Calculated properties

Within r²SCAN+rVV10, RbLi2ScCl6 (R-3, #148) is found to have an electron density of states mass of 16 m_e, an effective density of conduction states at 300 K of 1.6e+21 per cm³, a distance to the next conduction band of 0.01 eV, a hole mass of 3.7 m_e, a hole density of states mass of 8.5 m_e and an effective density of valence states at 300 K of 6.2e+20 per cm³.

Within DFT (r2SCAN), Ni4AuN (C2/c, #15) is found to have a states at the Fermi level per eV per atom of its element (Ni 3d) of 0.74, a states at the Fermi level per eV per atom of its element (Au 5d) of 0.18 and a states at the Fermi level per eV per atom of its element (N 2p) of 0.35.